{"formula": "Al3Sc", "sg": "Pm-3m", "case": "L12 structure, under a constant hydrostatic pressure of 8 GPa, in tension along [100], other stresses relaxed, stress and strain counted from the hydrostatic state", "xc": "r²SCAN", "remark": "past the first instability in r2SCAN", "transverse strain (perpendicular to the load and to [010], at 17.5% tensile strain) [%]": -2.8, "transverse strain (perpendicular to the load and to [010], at 20% tensile strain) [%]": -3.1, "transverse strain (perpendicular to the load and to [010], at 22.5% tensile strain) [%]": -3.3, "transverse strain (perpendicular to the load and to [010], at 25% tensile strain) [%]": -3.5, "transverse strain (perpendicular to the load and to [010], at 27.5% tensile strain) [%]": -3.8, "transverse strain (perpendicular to the load and to [010], at 30% tensile strain) [%]": -4.1}
{"formula": "monoclinic (P21/c) Hf0.75Zr0.25O2 with Sc on 12.5% of the cation sites and compensating vacancies on 3.12% of the O sites", "case": "stress-free, one quasi-random Hf21Zr7Sc4O62 cell", "xc": "GGA-PBEsol", "mean static permittivity (at fixed strain)": 18.3, "lowest principal static permittivity (at fixed strain)": 15.6, "middle principal static permittivity (at fixed strain)": 19.1, "highest principal static permittivity (at fixed strain)": 20.1}
{"formula": "amorphous Ga-Zn oxide (Ga:Zn = 1:1)", "case": "Zn atom (with a share of the trapped electrons; neighbours O at 1.91 and 1.97 Å; nearest metal Ga at 2.41 Å; 2.61 Å from the defect) at interstitial H (charge -1; as a hydroxyl; nearest metals Zn at 2.4 Å, Ga at 2.5 Å, Ga at 2.6 Å, Zn at 2.6 Å and Ga at 2.9 Å)", "xc": "LAK ΔSCF on r2SCAN geometries", "remark": "not checked against measurements; a learned potential made the glass; metals trap two of the electrons; without the cell's charged background, about 0.2 eV higher per unit of positive charge", "core-level Zn 2p binding-energy shift (relative to its element's mean in the defect-free film) [eV]": 0.05}
{"formula": "zinc-blende BN", "case": "substitutional S on the N site paired with substitutional C on the B site, lowest-energy configuration for each charge state", "xc": "HSE", "remark": "not checked against measurements", "change in formation energy at a hydrostatic volume change of -1.5% (charge +1, Fermi level at the valence band top) [meV]": 355, "change in formation energy at a hydrostatic volume change of +1.5% (charge +1, Fermi level at the valence band top) [meV]": -347, "change in formation energy at -2% biaxial strain in the (001) plane in the most favourable orientation (charge +1, Fermi level at the valence band top) [meV]": 837, "change in formation energy at +2% biaxial strain in the (001) plane in the most favourable orientation (charge +1, Fermi level at the valence band top) [meV]": -547, "change in formation energy at -1% strain under uniaxial stress along [110] in the most favourable orientation (charge +1, Fermi level at the valence band top) [meV]": 198, "change in formation energy at +1% strain under uniaxial stress along [110] in the most favourable orientation (charge +1, Fermi level at the valence band top) [meV]": -182}
{"formula": "non-crystalline In–Ga–Zn oxide with [In]:[Ga]:[Zn] = 2:3:1", "case": "O atom (of a hydroxyl; neighbours Ga at 1.91 Å (which has 4 O), Ga at 1.98 Å (5 O), In at 2.50 Å (6 O); H at 0.983 Å; 0.98 Å from the defect) at interstitial H (charge +1; as a hydroxyl; nearest metals Ga at 2.4 Å, Ga at 2.5 Å, Ga at 2.8 Å, Ga at 2.8 Å and In at 3.2 Å), 1 eV broadening, energies calibrated against the measured ZnO peak", "xc": "r2SCAN with a full core hole", "remark": "not checked against measurements; a learned potential made the glass", "peak cross-section of the O K-edge absorption (1st of 2 peaks) [Mb]": 1.32, "peak cross-section of the O K-edge absorption (2nd of 2 peaks) [Mb]": 1.36}
{"formula": "hydroxylated hexagonal La2O3(0001), with 10.0 OH per nm²", "case": "band of the bend of OH bonded to Hf and La (mixed with the bend of OH bonded to three La; one mode per cell) at the reacting site after the step O-HfCl3* + H2O → O-HfCl2(OH)* + HCl (earlier: HfCl4 binds at O-H and loses Cl as HCl), 1.2 nm² cell", "xc": "r2SCAN+rVV10", "remark": "not checked against measurements; one of several forms of this termination; the product may have lower forms; less sure, as it couples to atoms that were held", "infrared intensity (per cell, field normal to the surface) [km/mol]": 0.1}
{"formula": "AlN(10-10) facet whose top Al atoms each carry one NH₂ and whose top N atoms each carry one H", "case": "etch step *Al + *NH + HCl(g) + H2O(g) → *Al-Cl + *NH-H + H2O(g) (HCl splitting its H-Cl bond over Al and NH, with H2O as the proton's relay), computational cell spanning 0.93 nm² in the surface plane", "xc": "RPBE//r2SCAN+rVV10", "remark": "not checked against measurements", "reaction energy (from the separated reactants to the separated products) [eV]": 2.30}
{"formula": "Ru at the interface of a Σ13 (320)[001] symmetric tilt bicrystal of fcc Cu", "case": "on Cu sites, solute coverage 4.34 atoms/nm²", "xc": "r²SCAN", "shortest Ru-Cu distance [Å]": 2.65, "Bader charge of the Ru solute [e]": -0.08, "expansion normal to the boundary, relative to the clean one [Å]": 0.01}
{"formula": "the aqueous equilibrium [MoO2(C2HO4)2(H2O)] + C2H2O4 ⇌ [MoO2(C2HO4)2(C2H2O4)] + H2O", "case": "ligand, in any protonation state: oxalate", "xc": "r2SCAN-D4/SMD//B3LYP-D4 with 12 explicit outer waters", "remark": "not checked against measurements, and ωB97M-V/SMD's mean absolute error on binding constants is 2.5 log units", "log10 of the equilibrium constant at 25 °C": -7.2}
{"formula": "β-Si₃N₄", "case": "substitutional Nb on the Si site, chemical potentials referenced to the elemental phases", "xc": "HSE", "remark": "a hybrid suits this metal reservoir poorly; not checked against measurements", "formation energy with Fermi level in mid gap [eV]": 2.69, "most stable charge with Fermi level in mid gap [e]": 0.00, "formation energy with Fermi level at valence band top (charge +1) [eV]": 0.14, "formation energy with Fermi level at valence band top (charge 0) [eV]": 2.69, "formation energy with Fermi level at valence band top (charge -1) [eV]": 6.60, "formation energy with Fermi level at valence band top (charge -2) [eV]": 11.74}
{"formula": "amorphous In-Zn oxide (In:Zn = 5:1)", "case": "In atom (with a share of the trapped electrons; neighbours O at 2.10, 2.17 and 2.23 Å; nearest metal Zn at 2.71 Å; 3.84 Å from the defect) at interstitial H (charge -1; as a hydroxyl; nearest metals Zn at 2.4 Å, Zn at 2.4 Å, Zn at 2.5 Å, In at 2.5 Å and In at 3.1 Å)", "xc": "HSE06 on r2SCAN geometries", "remark": "such values missed their lab check, which had only other elements; a learned potential made the glass; metals trap two of the electrons, and in HSE06 such forms are almost never as stable as charge +1; includes a lasting rearrangement of the glass", "quadrupole coupling C_Q of ¹¹⁵In [MHz]": -352, "field-gradient asymmetry η": 0.49}
{"formula": "borosilicate glass (BSG) with 4 B atoms per 15 Si atoms (Si₃₀B₈O₇₂ cell)", "case": "one CO2 molecule, at one cell's bottleneck, in a ring of 9 Si, 1 B and 10 O atoms, centred 1.81 Å from the nearest atom of the undisturbed glass, closest contact C to O 2.49 Å, at the transition state", "xc": "r2SCAN+rVV10", "remark": "the glass is a bond-switching model", "Bader charge of the molecule [e]": -0.03, "longest bond length in the molecule [Å]": 1.168, "largest displacement of an atom of the glass [Å]": 0.76, "strain energy of the glass [eV]": 0.47}
{"formula": "pristine p(2×2)-reconstructed Ge(100) with buckled dimers", "case": "I atom (bonded to Hf) of intact adsorbed HfI4, surface coverage 0.78 nm⁻²", "xc": "PBEsol ΔSCF on r2SCAN+rVV10 geometries", "remark": "its lab check passed, but had no case like this; less sure, as electrons probably drifted into a level that the hole pulls down; a charge-transfer final state, so the main line may lie higher", "core-level I 3d5/2 binding energy (from the vacuum level of the adsorbate-free surface, calibrated to one measured line) [eV]": 624.51}
{"formula": "gaseous titanium tetrachloride (TiCl4)", "case": "Cl atom (bonded to Ti; one of 4 alike), free gas-phase molecule", "xc": "all-electron r2SCAN ΔSCF on r2SCAN+rVV10 geometries", "core-level Cl 2p3/2 binding-energy shift (relative to Cl bonded to H in gaseous HCl) [eV]": -1.33}
{"formula": "baddeleyite-type HfO₂", "case": "Li interstitial paired with substitutional In on the Hf site, charge +1, spin 1/2, about C1 symmetry, nucleus: Hf with 7 O at 2.05 to 2.24 Å, 3.56 Å from the atom with the most spin", "xc": "PBEsol on HSE06 geometries", "net spin on the atom (in its Voronoi cell) [electrons]": -0.004}
{"formula": "O vacancy close to the o-Hf₀.₅Zr₀.₅O₂(100)/a-Al₂O₃ heterointerface", "case": "1.3 Å from interface 1 in a-Al₂O₃, coordinated by 3 Al", "xc": "HISS", "remark": "one site in one model; includes a wider rearrangement of the stack; not converged with the cell's size; a lower structure may be missing; the same calculation in HSE06 missed its lab check", "transition level above valence band of orthorhombic Hf0.5Zr0.5O2 (+2/0) [eV]": 4.60}